First-principles data

| Formula | Functional | Log10 of the contact resistivity in Ω cm² |
|---|---|---|
| Si-site S at the junction of amorphous Ti₀.₅₀(Si,Ge)0.50 with Si₀.₅Ge₀.₅ (sample no. 11, layer 1, site no. 1, local environment: 2 Ge, 2 Si) | a tunnelling model on HSE06 with spin–orbit coupling | -8.63 |
| Si-site P at the junction of amorphous Ti₀.₅₀(Si,Ge)0.50 with Si₀.₅Ge₀.₅ (sample no. 15, layer 1, site no. 1, local environment: 3 Ge, 1 Si) | a tunnelling model on HSE06 with spin–orbit coupling | -8.93 |
| As for Si in plane 1 (site 3, with 6 Ti and 2 Si as neighbours) at a contact of amorphous Ti0.50Si0.50 on Si, sample 11 | a tunnelling model on HSE06 with spin–orbit coupling | -9.06 |